First-principles data

According to RPBE//rev-vdW-DF2, Ti(C2H4)(CH3)Cl2 adsorbed on Al-terminated γ-TiAl(110) (remark: the same calculation in rev-vdW-DF2 missed its lab check) has a reaction energy to form it from solid titanium and gaseous CH4, HCl and H2 of -0.21 eV.

According to r2SCAN on r2SCAN+rVV10 geometries, the reaction Si-CH3 + H2O → Si-OH + CH4 of one molecule with one Si-CH3 bond in OSG network (SiCOH) of composition Si27C18O45H54 with 1.5 silicon atoms per CH3 group (at one 1.83 Å bond picked for a low transition state, with the attacked Si bonded to 3 O and 1 C, and the leaving C to 3 H and 1 Si at angles of 111°, 111° and 111° to the bond) (remark: the same calculation in r2SCAN+rVV10 missed its lab check on reaction energies; the glass is a bond-switching model) has a reaction energy ΔE (from the isolated molecule and bare glass, byproduct released as gas, negative if favorable) of -1.23 eV.

At the optB88-vdW//rev-vdW-DF2 level, the transfer of N(CH3)2 from adsorbed Al(N(CH3)2)F to the Al-terminated Al3Ti(110) surface leaving adsorbed AlF (remark: this method puts whole depositions too far uphill) shows a reaction energy with each species adsorbed separately of 0.44 eV.

According to r2SCAN molecular dynamics, one impact of a neutral 25 eV Ar atom on Si(100)-(2×1), with one Br on each dimer atom (incident along the normal, on a line that passes 0.53 Å from Si 2.5 Å below the top and 1.39 Å from Si 3.8 Å below the top, slab at 0 K, depths below the host's highest atom, negative above it) (remark: one trajectory, not a mean) has a projectile depth position (t = 1.2 fs) of -5.17 angstrom, a projectile depth position (t = 7.1 fs) of -4.52 angstrom, a projectile depth position (t = 13 fs) of -3.87 angstrom, a projectile depth position (t = 19 fs) of -3.22 angstrom, a projectile depth position (t = 25.2 fs) of -2.58 angstrom and a projectile depth position (t = 31.6 fs) of -1.93 angstrom.

At the r2SCAN+rVV10 with HSE06 band edges level, a vanadium-on-B substitution in hexagonal boron nitride (in the growth that favours it most, with chemical potentials relative to the elements of -0.96 eV for V and -0.9 eV for B) (remark: not converged with the cell's size; not checked against measurements) shows a defect formation energy of the +1 charge state for EF at the valence band edge of 1.82 eV, a defect formation energy of the 0 charge state for EF at the valence band edge of 4.05 eV, a defect formation energy of the -1 charge state for EF at the valence band edge of 8.54 eV, a defect formation energy of the -2 charge state for EF at the valence band edge of 14.14 eV and an energy of defect formation with the Fermi level at the gap centre of 4.05 eV.

According to r2SCAN + T-matrix and Boltzmann transport, an O-on-N substitution (ON) in w-indium nitride (charge +1, no free-carrier scattering, 1e20 defects/cm³) (remark: this method missed its lab check on dopants that give free carriers; the defect's scattering is probably a little low) has a 300 K lattice thermal conductivity k⊥c of 95.3 W/m·K and a c-axis lattice thermal conductivity κL at room temperature of 102 W/m·K.

At the DD-PBE0 level, F on O's site in amorphous InGaZnO4 (at an O site originally bonded to Ga at 1.83 Å, Zn at 1.93 Å, Zn at 1.96 Å) (remark: a learned potential made the glass; not checked against measurements; one site in one model; the ion has left its site, so it's more like an interstitial near a neutral vacancy) shows a (+/−) thermodynamic transition level below the conduction band edge of -0.37 eV.

According to r2SCAN-D4//ωB97X-D3(BJ), the gas-phase dissociative ionization e⁻ + Me2CO → CH3C(O)CH2 + H⁺ + 2 e⁻ (parent molecule: acetone) has a 0 K thermochemical limit for the reaction of 17.47 eV.